Computed values

Within HSE06 hybrid DFT, a neutral Zn-on-Br antisite defect (Zn_Br) in a sheet of ZnBr2 (periodic cell with 36 atoms) (remark: doubtful) is found to have an electron affinity of 4.15 eV.

Within r²SCAN+rVV10, a (010) slab of monoclinic Pb5CdS6 (C2/m, No. 12) (18.5 Å slab) is found to have an electron affinity of 3.76 eV.

Within rVV10, an ultrathin sheet of monoclinic Ga2SeS (P2/m, No. 10) (2L) is found to have an electron affinity of 4.53 eV.

A (100) slab of orthorhombic CsIO3 (Pmn21, No. 31) (13.1 Å slab) was studied in GGA-PBEsol, where its electron affinity equals 3.16 eV.